## α-cristobalite SiO$_{2}$(101) surface with 4.9 single silanol groups/nm², reaction Ge-O-H* + Zr(NMe2)4 → Ge-O-Zr(NMe2)3* + HNMe2 (next cycle's ligand exchange; following O-H* + GeCl4 → O-GeCl3* + HCl and then O-GeCl3* + H2O → O-GeCl2(OH)* + HCl and then O-GeCl2(OH)* + H2O → O-GeCl(OH)2* + HCl and then O-GeCl(OH)2* + H2O → O-Ge(OH)3* + HCl; the grafted Ge is bonded to one O of the surface), periodic cell with a 1.63 nm² cross section
RPBE//r2SCAN+rVV10 results
remark: not checked against measurements
energy change on reactant adsorption (adsorbed minus separated): 0.11 eV
final-state energy with the by-product desorbed, referenced to the isolated reactants: -0.77 eV
energy of reaction ΔE$_{r}$ at the most favourable site studied (reactants and products both separated): -0.37 eV
ΔE (separated reactants → adsorbed products, before desorption): -0.70 eV
desorption energy of the gaseous byproduct: -0.07 eV